DFT results

low-density amorphous InGaZnO4 (mass density 4.75 g/cm³) containing an O_i defect, at a site where it rests at charge 0 as a peroxide ion, with O bonded to Ga at 1.84 Å, and O bonded to Zn at 1.90 Å, In at 2.18 Å / HISS (remark: a learned potential made the glass; not checked against measurements, and a related check on crystals missed; one site in one model) / transition level below conduction band (0/-2) 1.18 eV / transition level above valence band (0/-2) 2.27 eV